Calculated properties

Compound & Space group & Method & Result \\
\hline
HfS$_{2}$ & Fd$\bar{3}$m & r2SCAN+rVV10 & lowest optical vibration 52 cm⁻¹; highest vibration at Γ, with the longitudinal shift 339 cm⁻¹ \\
NaBaLaCl6 & P3 & r2SCAN+rVV10 & lowest optical vibration 69 cm⁻¹; top vibration frequency 244 cm⁻¹ \\
KTlSb$_{2}$Te$_{4}$ & R$\bar{3}$m & r2SCAN+rVV10 & lowest optical vibration 30 cm⁻¹; highest vibration at Γ, with the longitudinal shift 165 cm⁻¹ \\
Pb2PoTe & P4/mmm & r2SCAN+rVV10 & lowest optical vibration 7 cm⁻¹; highest vibration at Γ, with the longitudinal shift 106 cm⁻¹ \\